Computed values

| Formula | Case | Method | Remark | CBM depth below vacuum [eV] |
|---|---|---|---|---|
| Sn4Se3Te | ultrathin sheet, in the unit cell of Ge4Se3Te | DFT (LDA) | doubtful: the cells may differ in a second way, such as a distortion that only some of them made, so their differences needn't come from the stated change | 3.7 |
| Ge2Bi2S5 | ultrathin sheet | HSE12s | - | 5.1 |
| HfSn2S6 | sheet | SCAN | - | 5.6 |
| InTe | sheet, on the lattice of InSe | DFT (r2SCAN) | - | 3.6 |
| Ge2SeTe | sheet, +1.5% biaxial strain in its plane | DFT (r2SCAN) | doubtful: it relaxed to a cell whose proportions differ from the given one's by over 8% | 3.5 |
| Al2Si2P3Br3 | ultrathin sheet | hybrid DFT (HSE06) | doubtful | 3.3 |
| WMoS3Se | ultrathin sheet, uniaxial strain of +1% in the sheet plane, transverse to the shortest primitive vector | HISS | doubtful | 4.3 |
| GeBiSbTe4 | ultrathin sheet, ε_biax = +3.6% in plane | HSEsol | doubtful | 5.5 |
| TiSn3Se8 (titanium tin selenide) | ultrathin sheet | MS0 | - | 5.7 |
| PbFBr | ultrathin sheet, in the unit cell of PbFI | DFT (LDA) | - | 4.3 |
| WS2 (tungsten sulfide) | ultrathin sheet, ε_biax = +1% in plane | WC | - | 3.9 |
| ScGeBiTe4 | sheet, +3% biaxial strain in its plane | DFT (PBEsol) | doubtful | 5.0 |
| CuCl2 (copper chloride) | ultrathin sheet, εyy = +2.4%, other strain components zero, y in-plane and ⊥ shortest lattice vector | DFT (r2SCAN) | - | 6.3 |
| InSiTe3 | sheet, +1.5% biaxial strain in its plane | HSEsol | - | 4.4 |
| HfZrTi2Se8 (hafnium zirconium titanium selenide) | ultrathin sheet | DFT (r2SCAN) | - | 5.4 |
| Mo2S2SeTe | ultrathin sheet, ε_biax = +0.8% in plane | DFT (r2SCAN) | doubtful | 4.5 |
| SnMgSSe | ultrathin sheet, ε_biax = +1.5% in plane | DFT (PBEsol) | doubtful | 4.4 |
| WSeTe | ultrathin sheet | HSE06@PBE | doubtful | 3.0 |
| NpSeO5 | sheet | HISS | - | 4.1 |
| W2S2SeTe | ultrathin sheet | DFT (LDA) | doubtful | 4.0 |
| SnCdSe2 (tin cadmium selenide) | ultrathin sheet | HSE06@PBE | doubtful | 4.3 |
| Ge3TeSeS4 | sheet, on the lattice of Sn3TeSeS4 | rSCAN | doubtful | 5.9 |
| AmOBr | ultrathin sheet | hybrid DFT (HSE06) | doubtful | 4.4 |
| Ge2S3Se | ultrathin sheet | hybrid DFT (HSE06) | - | 5.5 |
| InGa2TeSe2 | ultrathin sheet, uniaxial strain of +3% in the sheet plane, transverse to the shortest primitive vector | DFT (r2SCAN) | doubtful | 4.0 |
| Hf3TeSeS4 | sheet | DFT (r2SCAN) | - | 4.9 |
| CdBr2 (cadmium bromide) | ultrathin sheet, uniaxial strain of +2% in the sheet plane, transverse to the shortest primitive vector | DFT (LDA) | - | 4.2 |
| In2Si2P3Br3 | sheet | DFT (LDA) | doubtful | 4.3 |
| ScSb3Se4Te2 | ultrathin sheet, εyy = +3%, other strain components zero, y in-plane and ⊥ shortest lattice vector | DFT (PBEsol) | doubtful | 4.9 |
| ZnBr2 | sheet | vdW-DF-C09 | - | 3.4 |
| B2NSb | ultrathin sheet, ε_biax = +2.25% in plane | LAK | - | 4.2 |
| InSe (indium selenide) | ultrathin sheet | DFT (PBEsol) | - | 4.4 |